Calculated properties

With DFT (r2SCAN), we obtain for the (101) surface of BeAu2SiTe4 [I-4] (remark: perhaps lowered by a distortion) a surface energy γ of 0.25 J m-2.
Calculations on CaRhAl4 [#51] (spin-orbit: if heavy) with DFT (r2SCAN) yield an electrical resistivity due to phonon scattering at 300 K along the least resistive direction of 12.01 uOhm cm, a ratio of the resistivity along the least conductive direction to that along the most conductive of 2.08, a ρ_ph(77 K) from Ziman's formula (r2SCAN, with any SOC correction) of 2.04 uOhm cm, a phonon-limited TCR at 300 K (r2SCAN, including any SOC correction) of 0.385 % per K, an electron transport relaxation time τ_tr at 300 K (Drude model, r2SCAN, incl. any SOC correction) of 17.4 fs and a plasma frequency ω_p (r²SCAN, with any spin-orbit correction) of 3.98 eV.